Relaxed structures from a DFT study of an adlayer of CH2CHCH2 on Al-terminated Ni2Al3(10-11)

They can include metastable forms and reference structures, such as a clean host or a free molecule. Learned potentials proposed many of the starting structures, and made any amorphous part.

A slab (Al60C12H20Ni30), relaxed in rev-vdW-DF2 with the first 50 atoms held:
122
Lattice="11.7163 0 0 -5.5533 10.3166 0 0 0 27.5" pbc="T T F"
Al 5.361 1.13 6
Al 1.908 3.193 6
Al -1.546 5.256 6
Al 6.716 7.32 6
Al 3.262 9.383 6
Al 2.685 0.572 6.108
Al 8.154 1.882 6.054
Al -0.769 2.635 6.108
Al 4.7 3.946 6.054
Al 7.493 4.698 6.108
Al 1.246 6.009 6.054
Al 4.039 6.762 6.108
Al -2.208 8.072 6.054
Al 0.585 8.825 6.108
Al 6.055 10.136 6.054
Ni 9.837 0.777 7.418
Ni 6.383 2.841 7.418
Ni 2.929 4.904 7.418
Ni -0.524 6.967 7.418
Ni -3.978 9.031 7.418
Ni 7.162 0.221 7.528
Ni 3.708 2.284 7.528
Ni 0.254 4.348 7.528
Ni -3.2 6.411 7.528
Ni 5.063 8.474 7.528
Al 2.598 0.427 8.839
Al -0.856 2.49 8.839
Al 7.407 4.553 8.839
Al 3.953 6.617 8.839
Al 0.499 8.68 8.839
Al 5.391 1.179 8.892
Al 8.184 1.932 8.946
Al 1.937 3.243 8.892
Al 4.73 3.995 8.946
Al -1.517 5.306 8.892
Al 1.276 6.059 8.946
Al 6.746 7.369 8.892
Al -2.178 8.122 8.946
Al 3.292 9.433 8.892
Al 6.085 10.185 8.946
Ni 7.074 0.074 10.257
Ni 3.62 2.138 10.257
Ni 0.166 4.201 10.257
Ni -3.287 6.264 10.257
Ni 4.975 8.328 10.257
Ni 0.945 1.582 10.366
Ni 9.207 3.645 10.366
Ni 5.753 5.708 10.366
Ni 2.299 7.771 10.366
Ni -1.155 9.835 10.366
Al 5.998 10.062 11.612
Al 2.638 0.477 11.726
Al 5.453 1.247 11.673
Al 8.109 1.788 11.693
Al -0.822 2.539 11.741
Al 1.973 3.351 11.652
Al 4.636 3.85 11.685
Al 7.415 4.569 11.691
Al 1.17 5.945 11.713
Al 3.964 6.653 11.723
Al 6.792 7.435 11.686
Al -2.232 7.957 11.677
Al -1.498 5.335 11.833
Al 0.52 8.728 11.772
Al 3.309 9.47 11.812
Ni 0.857 1.399 13.125
Ni 5.636 5.547 13.145
Ni 9.853 0.871 13.22
Ni 6.407 2.947 13.227
Ni 9.144 3.474 13.177
Ni 2.209 7.635 13.214
Ni -3.886 9.099 13.184
Ni -1.294 9.666 13.191
Ni 3.021 5.001 13.252
Ni -0.483 7.036 13.28
Al 2.118 3.089 14.225
Al 5.128 1.262 14.258
Al 6.763 7.306 14.299
Al 5.907 9.849 14.318
Al 7.522 4.754 14.403
Al 2.551 0.482 14.629
Al 8.03 1.84 14.602
Al -0.74 2.498 14.566
Al -1.621 5.286 14.623
Al 1.229 5.882 14.607
Al 4.069 6.785 14.572
Al -2.3 7.916 14.621
Al 0.503 8.805 14.59
Al 3.33 9.384 14.59
Al 4.682 3.881 14.68
C -0.583 3.215 16.431
C -0.748 4.742 16.411
C 2.539 9.88 16.414
C 7.973 1.094 16.467
C 0.602 5.467 16.481
C 1.175 9.187 16.464
C 2.17 0.222 16.754
C 4.655 4.118 16.839
C 4.02 6.558 16.753
C -2.44 8.191 16.814
C 4.935 5.499 16.915
H 1.293 8.171 16.88
C -2.356 9.589 16.94
H -4.422 10.204 16.873
H 8.859 1.519 16.968
H -1.434 2.75 16.958
H 0.325 2.905 16.985
H 5.999 5.772 16.962
H 2.968 6.348 16.97
H 0.468 6.455 16.956
H -3.411 7.722 17.006
H 2.357 1.23 17.139
H 7.094 1.415 17.062
H 3.636 3.801 17.089
H 1.321 4.911 17.116
H 4.358 7.549 17.069
H 0.488 9.72 17.147
H -1.349 10.004 17.056
H 5.439 3.435 17.182
H -1.405 5.063 17.243
H -1.585 7.613 17.178
H 3.185 9.519 17.236

A slab (Al60C15H25Ni30), relaxed in rev-vdW-DF2 with the first 50 atoms held:
130
Lattice="11.7163 0 0 -5.5533 10.3166 0 0 0 27.5" pbc="T T F"
Al 5.361 1.13 6
Al 1.908 3.193 6
Al -1.546 5.256 6
Al 6.716 7.32 6
Al 3.262 9.383 6
Al 2.685 0.572 6.108
Al 8.154 1.882 6.054
Al -0.769 2.635 6.108
Al 4.7 3.946 6.054
Al 7.493 4.698 6.108
Al 1.246 6.009 6.054
Al 4.039 6.762 6.108
Al -2.208 8.072 6.054
Al 0.585 8.825 6.108
Al 6.055 10.136 6.054
Ni 9.837 0.777 7.418
Ni 6.383 2.841 7.418
Ni 2.929 4.904 7.418
Ni -0.524 6.967 7.418
Ni -3.978 9.031 7.418
Ni 7.162 0.221 7.528
Ni 3.708 2.284 7.528
Ni 0.254 4.348 7.528
Ni -3.2 6.411 7.528
Ni 5.063 8.474 7.528
Al 2.598 0.427 8.839
Al -0.856 2.49 8.839
Al 7.407 4.553 8.839
Al 3.953 6.617 8.839
Al 0.499 8.68 8.839
Al 5.391 1.179 8.892
Al 8.184 1.932 8.946
Al 1.937 3.243 8.892
Al 4.73 3.995 8.946
Al -1.517 5.306 8.892
Al 1.276 6.059 8.946
Al 6.746 7.369 8.892
Al -2.178 8.122 8.946
Al 3.292 9.433 8.892
Al 6.085 10.185 8.946
Ni 7.074 0.074 10.257
Ni 3.62 2.138 10.257
Ni 0.166 4.201 10.257
Ni -3.287 6.264 10.257
Ni 4.975 8.328 10.257
Ni 0.945 1.582 10.366
Ni 9.207 3.645 10.366
Ni 5.753 5.708 10.366
Ni 2.299 7.771 10.366
Ni -1.155 9.835 10.366
Al 2.621 0.469 11.722
Al 8.089 1.79 11.673
Al -0.833 2.533 11.722
Al 4.635 3.854 11.673
Al 7.429 4.596 11.722
Al 1.181 5.917 11.673
Al 3.976 6.659 11.722
Al -2.272 7.98 11.673
Al 0.522 8.723 11.722
Al 5.99 10.044 11.673
Al 5.423 1.229 11.763
Al 1.969 3.292 11.763
Al -1.485 5.355 11.763
Al 6.777 7.419 11.763
Al 3.323 9.482 11.763
Ni 0.862 1.448 13.124
Ni 9.124 3.511 13.124
Ni 5.67 5.574 13.124
Ni 2.216 7.637 13.124
Ni -1.238 9.701 13.124
Ni 9.874 0.853 13.182
Ni 6.42 2.916 13.182
Ni 2.967 4.979 13.182
Ni -0.487 7.042 13.183
Ni -3.941 9.106 13.183
Al 2.643 0.475 14.533
Al 5.324 1.176 14.502
Al -0.81 2.538 14.533
Al 1.871 3.239 14.502
Al 7.452 4.601 14.533
Al -1.584 5.303 14.502
Al 3.998 6.664 14.533
Al 6.679 7.366 14.502
Al 0.544 8.728 14.533
Al 3.225 9.429 14.501
Al 8.128 1.815 14.555
Al 4.674 3.878 14.555
Al 1.22 5.941 14.555
Al -2.234 8.004 14.555
Al 6.029 10.068 14.555
C 6.077 0.729 16.356
C 2.656 1.264 16.401
C 7.433 1.433 16.422
C 2.623 2.792 16.356
C -0.798 3.328 16.401
C 3.98 3.495 16.422
C -0.831 4.855 16.356
C 7.465 5.391 16.401
C 0.525 5.559 16.422
C 7.431 6.918 16.356
C 4.011 7.455 16.401
C -2.929 7.622 16.422
C 3.978 8.982 16.355
C 0.556 9.518 16.401
C 5.334 9.685 16.422
H 10.74 0.397 16.806
H 1.68 0.896 16.773
H 7.285 2.461 16.806
H 9.942 2.959 16.773
H 3.831 4.524 16.805
H 6.488 5.022 16.773
H 0.377 6.588 16.806
H 3.034 7.086 16.773
H -3.077 8.65 16.806
H -0.421 9.15 16.772
H 3.428 0.852 17.073
H 8.155 0.939 17.096
H 5.412 1.115 17.145
H -0.026 2.916 17.074
H 4.7 3.002 17.096
H 1.959 3.179 17.145
H 8.236 4.979 17.074
H 1.246 5.065 17.095
H -1.496 5.242 17.145
H 4.782 7.043 17.074
H -2.207 7.128 17.096
H 6.767 7.305 17.146
H 1.327 9.105 17.074
H 6.055 9.191 17.096
H 3.312 9.369 17.145

A slab (Al60C15H25Ni30), relaxed in rev-vdW-DF2 with the first 50 atoms held:
130
Lattice="11.7163 0 0 -5.5533 10.3166 0 0 0 27.5" pbc="T T F"
Al 5.361 1.13 6
Al 1.908 3.193 6
Al -1.546 5.256 6
Al 6.716 7.32 6
Al 3.262 9.383 6
Al 2.685 0.572 6.108
Al 8.154 1.882 6.054
Al -0.769 2.635 6.108
Al 4.7 3.946 6.054
Al 7.493 4.698 6.108
Al 1.246 6.009 6.054
Al 4.039 6.762 6.108
Al -2.208 8.072 6.054
Al 0.585 8.825 6.108
Al 6.055 10.136 6.054
Ni 9.837 0.777 7.418
Ni 6.383 2.841 7.418
Ni 2.929 4.904 7.418
Ni -0.524 6.967 7.418
Ni -3.978 9.031 7.418
Ni 7.162 0.221 7.528
Ni 3.708 2.284 7.528
Ni 0.254 4.348 7.528
Ni -3.2 6.411 7.528
Ni 5.063 8.474 7.528
Al 2.598 0.427 8.839
Al -0.856 2.49 8.839
Al 7.407 4.553 8.839
Al 3.953 6.617 8.839
Al 0.499 8.68 8.839
Al 5.391 1.179 8.892
Al 8.184 1.932 8.946
Al 1.937 3.243 8.892
Al 4.73 3.995 8.946
Al -1.517 5.306 8.892
Al 1.276 6.059 8.946
Al 6.746 7.369 8.892
Al -2.178 8.122 8.946
Al 3.292 9.433 8.892
Al 6.085 10.185 8.946
Ni 7.074 0.074 10.257
Ni 3.62 2.138 10.257
Ni 0.166 4.201 10.257
Ni -3.287 6.264 10.257
Ni 4.975 8.328 10.257
Ni 0.945 1.582 10.366
Ni 9.207 3.645 10.366
Ni 5.753 5.708 10.366
Ni 2.299 7.771 10.366
Ni -1.155 9.835 10.366
Al -1.47 5.404 11.635
Al 3.338 9.546 11.619
Al 2.619 0.464 11.738
Al 8.087 1.803 11.664
Al -0.825 2.53 11.715
Al 4.643 3.862 11.683
Al 7.427 4.604 11.736
Al 1.213 5.893 11.668
Al 3.98 6.659 11.747
Al -2.289 8.001 11.685
Al 0.537 8.715 11.716
Al 6.022 10.035 11.692
Al 5.415 1.226 11.778
Al 1.978 3.266 11.812
Al 6.779 7.398 11.818
Ni 9.111 3.478 13.125
Ni 2.202 7.567 13.146
Ni -1.209 9.67 13.146
Ni 9.925 0.88 13.196
Ni 0.858 1.442 13.191
Ni 6.457 2.898 13.196
Ni 2.97 4.977 13.239
Ni 5.662 5.574 13.181
Ni -0.473 7.064 13.186
Ni -3.956 9.111 13.238
Al -1.455 5.22 14.219
Al 3.518 9.248 14.164
Al 2.684 0.469 14.498
Al 5.353 1.157 14.52
Al 8.145 1.728 14.543
Al 4.695 3.834 14.508
Al 7.492 4.634 14.539
Al 0.638 8.748 14.516
Al -0.784 2.658 14.562
Al 1.863 3.246 14.584
Al 1.119 5.843 14.582
Al 6.543 7.439 14.583
Al -2.26 7.947 14.563
Al 3.94 6.65 14.658
Al 6.006 10.102 14.673
C 6.175 0.67 16.33
C 2.886 1.171 16.37
C 7.536 1.357 16.422
C 2.77 2.698 16.397
C 4.165 3.33 16.384
C 7.526 5.382 16.417
C 7.417 6.915 16.391
C -2.923 7.599 16.442
C 0.696 9.463 16.392
H 9.496 2.437 16.749
C -1.138 2.562 16.719
C 11.169 0.083 16.827
H 2.001 0.675 16.797
H 4.18 4.335 16.832
C 1.051 6.23 16.781
C 3.518 6.888 16.78
H 0.633 7.235 16.781
H 3.323 7.966 16.84
H -0.243 9.078 16.837
H 7.403 2.361 16.871
H 6.607 4.941 16.85
H -3.016 8.615 16.869
H 4.576 10.058 16.858
H 3.737 0.787 16.951
C -0.315 1.462 17.025
H 4.906 2.751 16.953
H 8.366 5.033 17.05
C 2.41 6.03 17.026
H 1.518 9.119 17.048
H 8.225 0.803 17.088
H -0.792 3.53 17.096
H 0.374 5.453 17.146
H -2.213 7.048 17.09
H 5.536 1.03 17.152
H 6.788 7.265 17.233
H 0.693 1.734 17.342
H 2.187 3.039 17.278
H 2.66 5.012 17.329
H 4.451 6.601 17.282
H 6.314 9.716 17.324

A slab (Al60C15H25Ni30), relaxed in rev-vdW-DF2 with the first 50 atoms held:
130
Lattice="11.7163 0 0 -5.5533 10.3166 0 0 0 27.5" pbc="T T F"
Al 5.361 1.13 6
Al 1.908 3.193 6
Al -1.546 5.256 6
Al 6.716 7.32 6
Al 3.262 9.383 6
Al 2.685 0.572 6.108
Al 8.154 1.882 6.054
Al -0.769 2.635 6.108
Al 4.7 3.946 6.054
Al 7.493 4.698 6.108
Al 1.246 6.009 6.054
Al 4.039 6.762 6.108
Al -2.208 8.072 6.054
Al 0.585 8.825 6.108
Al 6.055 10.136 6.054
Ni 9.837 0.777 7.418
Ni 6.383 2.841 7.418
Ni 2.929 4.904 7.418
Ni -0.524 6.967 7.418
Ni -3.978 9.031 7.418
Ni 7.162 0.221 7.528
Ni 3.708 2.284 7.528
Ni 0.254 4.348 7.528
Ni -3.2 6.411 7.528
Ni 5.063 8.474 7.528
Al 2.598 0.427 8.839
Al -0.856 2.49 8.839
Al 7.407 4.553 8.839
Al 3.953 6.617 8.839
Al 0.499 8.68 8.839
Al 5.391 1.179 8.892
Al 8.184 1.932 8.946
Al 1.937 3.243 8.892
Al 4.73 3.995 8.946
Al -1.517 5.306 8.892
Al 1.276 6.059 8.946
Al 6.746 7.369 8.892
Al -2.178 8.122 8.946
Al 3.292 9.433 8.892
Al 6.085 10.185 8.946
Ni 7.074 0.074 10.257
Ni 3.62 2.138 10.257
Ni 0.166 4.201 10.257
Ni -3.287 6.264 10.257
Ni 4.975 8.328 10.257
Ni 0.945 1.582 10.366
Ni 9.207 3.645 10.366
Ni 5.753 5.708 10.366
Ni 2.299 7.771 10.366
Ni -1.155 9.835 10.366
Al 1.984 3.349 11.619
Al 2.626 0.47 11.739
Al 8.091 1.803 11.689
Al -0.823 2.533 11.724
Al 4.664 3.848 11.677
Al 7.427 4.597 11.743
Al 1.173 5.932 11.675
Al 3.986 6.662 11.73
Al -2.275 7.995 11.687
Al 0.527 8.727 11.733
Al 3.328 9.526 11.662
Al 6.014 10.022 11.673
Al 5.428 1.211 11.796
Al -1.489 5.36 11.759
Al 6.785 7.398 11.805
Ni 0.843 1.403 13.125
Ni 2.219 7.597 13.149
Ni 9.913 0.866 13.228
Ni 6.432 2.896 13.214
Ni 9.14 3.491 13.152
Ni 2.983 5.008 13.19
Ni 5.641 5.545 13.191
Ni -0.48 7.053 13.178
Ni -3.938 9.131 13.237
Ni -1.233 9.703 13.169
Al 2.029 3.143 14.178
Al 3.461 9.273 14.249
Al 5.27 1.195 14.55
Al -0.723 2.613 14.525
Al 7.452 4.58 14.517
Al -1.597 5.319 14.469
Al 6.625 7.388 14.545
Al -2.229 8.012 14.546
Al 0.604 8.758 14.529
Al 2.639 0.553 14.606
Al 8.137 1.752 14.574
Al 4.611 3.784 14.575
Al 1.198 5.911 14.582
Al 4.003 6.668 14.637
Al 6.002 10.034 14.615
C -0.806 4.972 16.309
C 6.101 0.721 16.386
C 7.476 1.404 16.447
C -0.494 3.477 16.362
C 7.591 5.339 16.363
C 7.495 6.856 16.356
C -2.865 7.548 16.403
C 0.651 9.507 16.403
C 0.441 5.843 16.451
C 2.336 0.663 16.728
H 0.138 6.886 16.651
H 0.49 3.329 16.843
C 4.505 3.834 16.788
H 2.603 4.721 16.795
C 3.67 4.954 16.845
H 6.66 4.954 16.791
C 3.969 6.34 16.773
H -3.001 8.545 16.838
H -0.272 9.075 16.839
C 6.157 9.917 16.839
C 0.917 0.64 16.911
H 7.385 2.417 16.884
H 0.463 1.622 17.012
H 2.769 1.617 17.042
H -1.238 2.948 16.991
H 4.037 2.873 17.003
H 8.4 4.944 16.995
H -2.136 7.031 17.046
H 6.465 8.883 16.981
H 1.488 9.146 17.034
H 8.183 0.847 17.093
H 5.54 3.882 17.121
H -1.533 5.221 17.096
H 4.962 6.662 17.106
H 3.157 6.997 17.111
H -2.631 10.143 17.121
H 5.132 10.146 17.147
H 5.462 1.068 17.22
H 6.885 7.171 17.227
H 1.052 5.533 17.318

A slab (Al60C18H30Ni30), relaxed in rev-vdW-DF2 with the first 50 atoms held:
138
Lattice="11.7163 0 0 -5.5533 10.3166 0 0 0 27.5" pbc="T T F"
Al 5.361 1.13 6
Al 1.908 3.193 6
Al -1.546 5.256 6
Al 6.716 7.32 6
Al 3.262 9.383 6
Al 2.685 0.572 6.108
Al 8.154 1.882 6.054
Al -0.769 2.635 6.108
Al 4.7 3.946 6.054
Al 7.493 4.698 6.108
Al 1.246 6.009 6.054
Al 4.039 6.762 6.108
Al -2.208 8.072 6.054
Al 0.585 8.825 6.108
Al 6.055 10.136 6.054
Ni 9.837 0.777 7.418
Ni 6.383 2.841 7.418
Ni 2.929 4.904 7.418
Ni -0.524 6.967 7.418
Ni -3.978 9.031 7.418
Ni 7.162 0.221 7.528
Ni 3.708 2.284 7.528
Ni 0.254 4.348 7.528
Ni -3.2 6.411 7.528
Ni 5.063 8.474 7.528
Al 2.598 0.427 8.839
Al -0.856 2.49 8.839
Al 7.407 4.553 8.839
Al 3.953 6.617 8.839
Al 0.499 8.68 8.839
Al 5.391 1.179 8.892
Al 8.184 1.932 8.946
Al 1.937 3.243 8.892
Al 4.73 3.995 8.946
Al -1.517 5.306 8.892
Al 1.276 6.059 8.946
Al 6.746 7.369 8.892
Al -2.178 8.122 8.946
Al 3.292 9.433 8.892
Al 6.085 10.185 8.946
Ni 7.074 0.074 10.257
Ni 3.62 2.138 10.257
Ni 0.166 4.201 10.257
Ni -3.287 6.264 10.257
Ni 4.975 8.328 10.257
Ni 0.945 1.582 10.366
Ni 9.207 3.645 10.366
Ni 5.753 5.708 10.366
Ni 2.299 7.771 10.366
Ni -1.155 9.835 10.366
Al 2.621 0.486 11.73
Al 5.453 1.26 11.65
Al 8.111 1.788 11.704
Al -0.821 2.529 11.744
Al 4.635 3.859 11.709
Al 7.44 4.61 11.745
Al 1.206 5.916 11.671
Al 3.973 6.667 11.741
Al -2.276 7.964 11.659
Al 0.529 8.725 11.717
Al 5.997 10.053 11.673
Al 1.945 3.299 11.797
Al -1.48 5.351 11.766
Al 6.766 7.42 11.764
Al 3.337 9.474 11.779
Ni -1.253 9.692 13.015
Ni 9.861 0.874 13.214
Ni 0.883 1.421 13.157
Ni 6.437 2.921 13.201
Ni 9.134 3.503 13.159
Ni 3.005 4.981 13.209
Ni 5.662 5.574 13.161
Ni -0.479 7.062 13.173
Ni 2.19 7.656 13.15
Ni -3.915 9.103 13.173
Al 5.232 1.212 14.232
Al 2.121 3.103 14.513
Al -1.559 5.319 14.479
Al 1.177 5.912 14.498
Al 6.794 7.336 14.472
Al 3.128 9.497 14.49
Al 5.992 10.014 14.501
Al 2.68 0.443 14.644
Al -0.802 2.545 14.563
Al 7.412 4.567 14.559
Al 3.985 6.696 14.563
Al -2.201 8.046 14.58
Al 0.475 8.849 14.579
Al 8.107 1.839 14.719
Al 4.696 3.886 14.759
C 1.27 3.581 16.329
C 1.002 5.078 16.339
C 3.86 9.003 16.339
C 5.292 9.514 16.349
C 0.009 2.746 16.398
C -2.322 5.372 16.366
C 7.884 5.369 16.357
C 7.236 6.736 16.369
C 3.767 7.492 16.411
C -1.703 8.804 16.46
C -0.196 8.937 16.531
C -2.518 10.071 16.566
H 0.289 1.709 16.653
C 7.75 1.848 16.741
H -1.962 4.403 16.743
H 2.732 7.217 16.676
H 10.877 0.215 16.774
H 7.186 0.898 16.808
C 4.627 4.171 16.797
H 1.845 5.602 16.822
H 6.218 6.668 16.779
H 7.004 2.644 16.883
H 3.733 4.815 16.87
H 0.106 5.351 16.917
H -1.884 6.155 17.009
H -3.941 7.479 16.98
H 0.26 8.054 17.012
H 5.969 8.893 16.957
H -3.521 9.861 16.976
H 3.254 9.475 17.133
H 0.14 9.832 17.078
H 3.515 0.515 17.196
H -0.695 3.087 17.173
H 1.95 3.314 17.152
H 7.483 4.722 17.156
H 5.474 4.773 17.156
H 4.42 7.057 17.189
H -2.061 8.029 17.158
H 3.578 2.345 17.387
C 4.426 2.979 17.655
C 8.761 1.872 17.819
H 9.425 1.004 17.877
C 5.156 2.613 18.717
C 8.929 2.823 18.752
H 8.307 3.72 18.793
H 6.012 3.194 19.064
H 4.92 1.707 19.279
H 9.704 2.73 19.515

A slab (Al60C18H30Ni30), relaxed in rev-vdW-DF2 with the first 50 atoms held:
138
Lattice="11.7163 0 0 -5.5533 10.3166 0 0 0 27.5" pbc="T T F"
Al 5.361 1.13 6
Al 1.908 3.193 6
Al -1.546 5.256 6
Al 6.716 7.32 6
Al 3.262 9.383 6
Al 2.685 0.572 6.108
Al 8.154 1.882 6.054
Al -0.769 2.635 6.108
Al 4.7 3.946 6.054
Al 7.493 4.698 6.108
Al 1.246 6.009 6.054
Al 4.039 6.762 6.108
Al -2.208 8.072 6.054
Al 0.585 8.825 6.108
Al 6.055 10.136 6.054
Ni 9.837 0.777 7.418
Ni 6.383 2.841 7.418
Ni 2.929 4.904 7.418
Ni -0.524 6.967 7.418
Ni -3.978 9.031 7.418
Ni 7.162 0.221 7.528
Ni 3.708 2.284 7.528
Ni 0.254 4.348 7.528
Ni -3.2 6.411 7.528
Ni 5.063 8.474 7.528
Al 2.598 0.427 8.839
Al -0.856 2.49 8.839
Al 7.407 4.553 8.839
Al 3.953 6.617 8.839
Al 0.499 8.68 8.839
Al 5.391 1.179 8.892
Al 8.184 1.932 8.946
Al 1.937 3.243 8.892
Al 4.73 3.995 8.946
Al -1.517 5.306 8.892
Al 1.276 6.059 8.946
Al 6.746 7.369 8.892
Al -2.178 8.122 8.946
Al 3.292 9.433 8.892
Al 6.085 10.185 8.946
Ni 7.074 0.074 10.257
Ni 3.62 2.138 10.257
Ni 0.166 4.201 10.257
Ni -3.287 6.264 10.257
Ni 4.975 8.328 10.257
Ni 0.945 1.582 10.366
Ni 9.207 3.645 10.366
Ni 5.753 5.708 10.366
Ni 2.299 7.771 10.366
Ni -1.155 9.835 10.366
Al 5.431 1.282 11.645
Al 1.984 3.347 11.649
Al 2.628 0.486 11.729
Al 8.104 1.801 11.736
Al -0.822 2.535 11.74
Al 4.657 3.868 11.721
Al 1.177 5.941 11.677
Al 3.977 6.67 11.736
Al -2.262 7.963 11.688
Al 3.352 9.511 11.683
Al 6.014 10.049 11.669
Al 7.447 4.618 11.777
Al -1.496 5.349 11.794
Al 6.779 7.411 11.782
Al 0.555 8.737 11.757
Ni -1.217 9.696 13.03
Ni 0.859 1.398 13.163
Ni 6.441 2.927 13.236
Ni 9.133 3.495 13.218
Ni 3.018 5.03 13.228
Ni 5.649 5.554 13.202
Ni -0.478 7.064 13.215
Ni 2.183 7.603 13.183
Ni -3.915 9.142 13.198
Ni 9.905 0.912 13.252
Al 5.571 1.017 14.202
Al 1.992 3.188 14.219
Al 3.154 9.484 14.274
Al 2.779 0.583 14.548
Al -1.527 5.319 14.511
Al 6.732 7.366 14.483
Al 5.936 9.946 14.541
Al -0.679 2.656 14.58
Al 7.411 4.596 14.605
Al 1.155 5.809 14.56
Al 4.029 6.832 14.576
Al -2.247 8.103 14.609
Al 4.614 3.797 14.717
Al 0.517 8.735 14.681
Al 8.152 1.829 14.79
C 3.457 0.137 16.429
C 7.884 5.391 16.41
C -2.31 5.484 16.4
C 7.187 6.744 16.383
C -1.8 8.953 16.434
C -0.324 8.627 16.558
H 4.366 0.716 16.669
C -0.207 2.291 16.662
H 5.344 2.523 16.672
C 4.83 3.5 16.744
C 1.432 5.714 16.739
C 3.728 6.749 16.68
C 6.187 10.073 16.709
C 11.043 0.958 16.829
C 8.04 2.091 16.835
H 0.874 2.442 16.776
H 6.171 6.631 16.792
H -4.447 10.049 16.822
H 7.264 2.864 16.893
H -1.888 4.575 16.862
H 1.849 4.713 16.866
H 4.207 5.803 16.947
C 2.318 6.791 16.852
H -0.219 7.577 16.859
H 9.966 0.843 16.955
H -1.934 6.335 16.994
H -4.024 7.505 16.999
H 1.883 7.786 16.994
H 5.671 9.172 17.05
H 0.416 5.835 17.124
H 4.246 7.628 17.081
H 2.738 0.426 17.212
H -0.789 3.052 17.194
H 5.571 4.198 17.169
H -2.389 8.455 17.224
H 6.564 0.571 17.279
H 8.944 2.535 17.274
H 7.542 4.795 17.274
H 0.185 9.24 17.319
H 2.925 2.611 17.372
C 7.567 0.901 17.568
C 3.693 3.333 17.679
C 8.188 0.179 18.518
H 9.173 0.445 18.91
C 3.535 3.95 18.858
H 2.147 9.631 18.972
H 4.274 4.663 19.233
H 2.662 3.765 19.486

A slab (Al60C18H30Ni30), relaxed in rev-vdW-DF2 with the first 50 atoms held:
138
Lattice="11.7163 0 0 -5.5533 10.3166 0 0 0 27.5" pbc="T T F"
Al 5.361 1.13 6
Al 1.908 3.193 6
Al -1.546 5.256 6
Al 6.716 7.32 6
Al 3.262 9.383 6
Al 2.685 0.572 6.108
Al 8.154 1.882 6.054
Al -0.769 2.635 6.108
Al 4.7 3.946 6.054
Al 7.493 4.698 6.108
Al 1.246 6.009 6.054
Al 4.039 6.762 6.108
Al -2.208 8.072 6.054
Al 0.585 8.825 6.108
Al 6.055 10.136 6.054
Ni 9.837 0.777 7.418
Ni 6.383 2.841 7.418
Ni 2.929 4.904 7.418
Ni -0.524 6.967 7.418
Ni -3.978 9.031 7.418
Ni 7.162 0.221 7.528
Ni 3.708 2.284 7.528
Ni 0.254 4.348 7.528
Ni -3.2 6.411 7.528
Ni 5.063 8.474 7.528
Al 2.598 0.427 8.839
Al -0.856 2.49 8.839
Al 7.407 4.553 8.839
Al 3.953 6.617 8.839
Al 0.499 8.68 8.839
Al 5.391 1.179 8.892
Al 8.184 1.932 8.946
Al 1.937 3.243 8.892
Al 4.73 3.995 8.946
Al -1.517 5.306 8.892
Al 1.276 6.059 8.946
Al 6.746 7.369 8.892
Al -2.178 8.122 8.946
Al 3.292 9.433 8.892
Al 6.085 10.185 8.946
Ni 7.074 0.074 10.257
Ni 3.62 2.138 10.257
Ni 0.166 4.201 10.257
Ni -3.287 6.264 10.257
Ni 4.975 8.328 10.257
Ni 0.945 1.582 10.366
Ni 9.207 3.645 10.366
Ni 5.753 5.708 10.366
Ni 2.299 7.771 10.366
Ni -1.155 9.835 10.366
Al 5.452 1.266 11.638
Al 2.62 0.483 11.726
Al 8.112 1.788 11.701
Al -0.822 2.529 11.74
Al 4.632 3.859 11.711
Al 7.436 4.607 11.737
Al 1.204 5.916 11.677
Al 3.972 6.664 11.743
Al -2.278 7.961 11.665
Al 0.53 8.725 11.719
Al 5.997 10.052 11.674
Al 1.947 3.3 11.793
Al -1.48 5.352 11.769
Al 6.765 7.419 11.769
Al 3.338 9.473 11.776
Ni -1.251 9.69 13.011
Ni 2.189 7.651 13.148
Ni 9.864 0.871 13.208
Ni 0.88 1.426 13.153
Ni 6.434 2.926 13.201
Ni 9.135 3.507 13.155
Ni 3.01 4.972 13.223
Ni 5.66 5.571 13.164
Ni -0.484 7.067 13.184
Ni -3.916 9.106 13.184
Al 5.264 1.194 14.211
Al 2.103 3.117 14.504
Al 7.428 4.576 14.537
Al -1.559 5.331 14.486
Al 1.178 5.911 14.506
Al 6.785 7.339 14.48
Al 3.13 9.492 14.485
Al 5.994 10.021 14.508
Al 2.69 0.468 14.616
Al -0.814 2.547 14.557
Al 3.983 6.69 14.56
Al -2.202 8.076 14.608
Al 0.483 8.846 14.586
Al 8.108 1.829 14.696
Al 4.728 3.902 14.804
C 1.248 3.552 16.331
C 1.003 5.054 16.345
C 7.888 5.38 16.338
C 3.854 8.998 16.336
C -0.023 2.736 16.396
C -2.32 5.408 16.376
C 7.21 6.727 16.373
C 3.761 7.487 16.402
C 5.287 9.511 16.351
C -1.711 8.89 16.474
C -0.196 8.911 16.536
C -2.425 10.226 16.556
H 0.243 1.698 16.657
C 7.724 1.801 16.712
H 2.731 7.207 16.679
H 10.865 0.209 16.783
H 7.181 0.838 16.765
H 6.968 2.591 16.811
H -1.946 4.454 16.779
H 1.856 5.568 16.823
H 6.2 6.612 16.793
H 3.949 2.933 16.925
C 4.429 3.928 16.865
H 3.618 4.668 16.944
H 0.113 5.34 16.927
H -1.907 6.215 17.005
H -3.98 7.473 16.992
H 0.191 7.979 16.984
H 5.964 8.888 16.957
H -3.409 10.119 17.045
H 3.696 0.677 17.11
H 1.932 3.263 17.146
H 7.464 4.714 17.108
H 3.249 9.465 17.133
H 0.204 9.755 17.123
H -0.728 3.087 17.166
H 4.431 7.052 17.161
H -2.127 8.174 17.204
C 8.711 1.857 17.814
H 9.386 0.998 17.894
C 5.314 4.064 18.044
H 5.988 3.226 18.248
C 8.848 2.821 18.739
H 8.217 3.711 18.762
C 5.302 5.062 18.942
H 4.618 5.91 18.86
H 9.612 2.742 19.514
H 5.968 5.05 19.806
